Compound  Space group  Case  Method  Remark  Result
BaCaPH  P6_3mc  -  PET-OMat-S+D3(BJ) (machine-learned potential)  without LO-TO splitting  highest optical phonon frequency at Γ 865 cm-1
BaAu2Sn  R-3m  -  DFT (PBEsol)  -  basal-plane ρλ 11.72 10⁻¹⁶ Ω m²; bulk resistivity × MFP, c direction 92.22 10⁻¹⁶ Ω m²; νH 0.339; vL (polycrystal) 2.776 km s⁻¹; transverse elastic wave velocity in the polycrystal 1.372 km s⁻¹; elastic Debye temperature θD 152.9 K
PbCdSn2Se4  C2/m  -  DFT (r2SCAN)  -  lowest q = 0 optical phonon frequency ν_opt (minus sign if imaginary) 23.10 cm-1
Ca2PbBr6  C2/m  -  DFT-LDA  doubtful  hole conductivity effective mass (directional harmonic mean) 1.461 m0
HfSnSe2Te2  C2/m  +2% (100) biaxial strain, out-of-plane dimension fixed  HSE06+D3(BJ)  -  N(E) within ~0.2 eV of EF 0.292 states/eV per atom; strain energy Es 7.941 meV per atom; mean biaxial stress (tension positive) 2.234 GPa
HfZrRh2As2  P-4m2  -  BEEF-vdW  -  lowest q = 0 optical phonon frequency ν_opt (minus sign if imaginary) 121.6 cm-1
Cd2Zn2TeS3  Cm  -  DFT (PBEsol)  -  enthalpy of formation -0.60 eV/atom
MnCo3Ga4  P4/mmm  ε_[001] = +1%, uniaxial  DFT (PBEsol)  -  total magnetic moment per atom 0.30 Bohr magnetons per atom
La4Cu3Ge  Pmm2  (001) in-plane biaxial strain of +2.4%  DFT (r2SCAN)  -  cell volume per atom 25.5 Å³/atom
CdBe3STe3  R3m  -  DFT (PBEsol)  -  bulk elastic modulus 60 GPa
MgInBr2Cl  P4/mmm  ε_[110] = +3%, uniaxial  hybrid DFT (HSE06)  -  mean ε_trans -0.760 %
ScTi2N3  P-3m1  -  PET-MAD-S 1.6 (machine-learned potential)  -  polycrystalline shear modulus in the Voigt-Reuss-Hill approximation 170.2 GPa; isotropic Young's modulus in the Voigt–Reuss–Hill (VRH) scheme 413.6 GPa; elastic stiffness constant C11 459.6 GPa; elastic stiffness constant C12 130.7 GPa; elastic stiffness constant C13 138.5 GPa; elastic stiffness constant C33 440.6 GPa